DFT results

Within WC, VRuAgZn (space group F-43m, no. 216) is found to have a density of states N(E) averaged over approximately EF ± 0.2 eV of 0.998 states/eV per atom, a mean Fermi velocity ⟨vF⟩ of 2.768 10⁵ m/s, a spin polarization P close to the Fermi level of 27.25 % and a largest single-site spin moment (m_max) of 0.975 μ_B.
Within DFT (PBEsol), MgPd2Ag (space group P4/mmm, no. 123) (in the MgPd2Zn lattice) is found to have a density of states N(E) averaged over approximately EF ± 0.2 eV of 0.247 states/eV per atom, a mean Fermi velocity ⟨vF⟩ of 9.966 10⁵ m/s, a ħω_p (directional average) of 6.728 eV, a Drude plasma frequency for light polarized in the basal plane of 6.609 eV, a bare c-axis plasma frequency ωp,c of 6.960 eV and a directionally averaged resistivity–mean free path product of 11.21 10⁻¹⁶ Ω m².
InTe (space group Fm-3m, no. 225) (+1.2% (111) biaxial strain) was studied in DFT-LDA, where its density of states N(E) averaged over approximately EF ± 0.2 eV equals 0.442 states/eV per atom, its mean Fermi velocity ⟨vF⟩ equals 10.46 10⁵ m/s, its elastic strain energy equals 1.435 meV per atom and its average in-plane stress (tensile positive) equals 0.786 GPa.
Within HSE06 hybrid DFT, ZrTiZn (space group I4mm, no. 107) is found to have a density of states N(E) averaged over approximately EF ± 0.2 eV of 0.649 states/eV per atom and a mean Fermi velocity ⟨vF⟩ of 3.942 10⁵ m/s.
HfTiVSi6 (space group Cm) was studied in N12, where its density of states N(E) averaged over approximately EF ± 0.2 eV equals 0.536 states/eV per atom.
Within HSE06 hybrid DFT, CdRhPdZn (space group F-43m) is found to have a density of states N(E) averaged over approximately EF ± 0.2 eV of 0.149 states/eV per atom.
Within BEEF-vdW, Pt3Au (space group P4/mmm, no. 123) is found to have a density of states N(E) averaged over approximately EF ± 0.2 eV of 1.615 states/eV per atom and a mean Fermi velocity ⟨vF⟩ of 2.893 10⁵ m/s.
Within HSE06 hybrid DFT, Sc6Al2NO (space group Fm-3m, no. 225) is found to have a density of states N(E) averaged over approximately EF ± 0.2 eV of 0.461 states/eV per atom, an arithmetic mean of the Voigt and Reuss shear moduli of 88.50 GPa, an isotropic Young's modulus in the Voigt–Reuss–Hill (VRH) scheme of 210.4 GPa, a stiffness matrix element C11 of 226.0 GPa, a stiffness matrix element C12 of 56.12 GPa and a stiffness matrix element C44 of 90.95 GPa.